First-principles data

BaV2CoO8 (space group P-3), (10-10) surface, 8.9 Å thick film | DFT-LDA | max. atomic spin moment m_s 1.825 μ_B
Hf2VSe3Te3 (space group Cm), sheet, 1 layer | HSE06+D3(BJ) | max. atomic spin moment m_s 1.843 μ_B
rhombohedral BiAlO3, Nb_Bi, on 1 of 8 sublattice sites | r2SCAN meta-GGA (remark: doubtful) | max. atomic spin moment m_s 1.149 μ_B
In15RuSb16 (space group I-43m) | r2SCAN+D3(BJ) | max. atomic spin moment m_s 0.617 μ_B
Ag2CrGaF8 (space group Cmmm) | r2SCAN meta-GGA | max. atomic spin moment m_s 2.524 μ_B
Cs2MoOBr5 (space group I4mm), (100) surface, 7.5 Å film | HSE06 hybrid DFT | max. atomic spin moment m_s 0.478 μ_B
open-framework silicon (Si24), Te_Si (site 2 of 3), on 1 of 36 sublattice sites | DFT-LDA | max. atomic spin moment m_s 0.000 μ_B
LaCu2F6 (space group C2/m), (110) surface, 7.4 Å thick film | WC | max. atomic spin moment m_s 0.436 μ_B
TlMnVCl6 (space group P312), (11-20) surface, 9.5 Å thick film | r2SCAN meta-GGA | max. atomic spin moment m_s 4.546 μ_B
alpha-tellurium dioxide, Mo_Te, 25% Mo doping | DSH (remark: doubtful: differences from other cells or methods may come from unequal k-meshes, smearings or other settings) | max. atomic spin moment m_s 1.248 μ_B
NaMoTl2F6 (space group Fm-3m) | optB88-vdW | max. atomic spin moment m_s 2.401 μ_B
Rb4Sr8Bi4O19F (space group Fmmm) | HSE06 hybrid DFT (remark: doubtful) | max. atomic spin moment m_s 0.000 μ_B
CaInGaF6 (space group P312), Mg_In, 25% Mg doping | mBEEF (remark: doubtful: the result may have an error that comes from the set-up or the analysis) | max. atomic spin moment m_s 0.173 μ_B
Mg2CuAs2O8 (space group P-1), (001) surface, 12.4 Å thick film | DFT (PBEsol) | max. atomic spin moment m_s 0.618 μ_B
MnHgC4N4Se4 (space group I-4) | r2SCAN meta-GGA | max. atomic spin moment m_s 4.118 μ_B
sanguite (KCuCl3) (space group P21/c), (010) surface, 13.7 Å film | HSE06 hybrid DFT (remark: not the ground state) | max. atomic spin moment m_s 0.629 μ_B
TlMnAlF6 (space group P312) | r2SCAN meta-GGA | max. atomic spin moment m_s 4.435 μ_B
Sr2MnTe2F2 (space group P-4m2) | vdW-DF2 | max. atomic spin moment m_s 4.213 μ_B
Rb2TiF5 (space group Immm), (010) surface, 6.3 Å film | r2SCAN+D3(BJ)-ATM | max. atomic spin moment m_s 0.761 μ_B
RbCrSe2 (space group P-3m1), (11-20) surface, 5.7 Å thick film | DFT (PBEsol) | max. atomic spin moment m_s 2.829 μ_B
CsH4AlO2F4 (space group C2/c), neutral H interstitial, 24-atom cell | HSE06 hybrid DFT (remark: doubtful) | max. atomic spin moment m_s 0.755 μ_B
In6TiGa11Sb18 (space group P1) | r2SCAN meta-GGA | max. atomic spin moment m_s 0.942 μ_B
Ce2Br5 (space group P21/m), (001) surface, 13.4 Å thick film | MS1 | max. atomic spin moment m_s 1.201 μ_B
CsMnO6At (space group P312) | BEEF-vdW | max. atomic spin moment m_s 2.585 μ_B
bismuth tungstate (space group P42/mnm), neutral H_i, 36-atom simulation cell | AM05 (remark: doubtful: differences from other cells or methods may come from unequal k-meshes, smearings or other settings) | max. atomic spin moment m_s 0.307 μ_B
TaNbMoMn (space group P4mm), (110) surface, 6.6 Å thick film | HSE06 hybrid DFT | max. atomic spin moment m_s 3.908 μ_B
Sr2H3B5O11 (space group C2), F_O (site 6 of 6), on 1 of 22 sublattice sites | DFT (PBEsol) (remark: doubtful: the result may have an error that comes from the set-up or the analysis) | max. atomic spin moment m_s 0.041 μ_B
Cs2CrF6, (110) surface slab, about 13 Å thick, with chlorine in place of the outermost fluorine | HSE12 | max. atomic spin moment m_s 1.778 μ_B
Tl2CrFCl3 (space group Immm) | HISS | max. atomic spin moment m_s 3.321 μ_B
manganese(III) phosphate (space group Pnma) | WC (remark: not the ground state) | max. atomic spin moment m_s 3.635 μ_B
Ca2MgS3 (space group P-3m1), P_S (next to 6 Ca), on 1 of 12 sublattice sites | r2SCAN meta-GGA (remark: doubtful) | max. atomic spin moment m_s 0.559 μ_B
BaRhBiO6 (space group P312) | DFT-LDA | max. atomic spin moment m_s 0.934 μ_B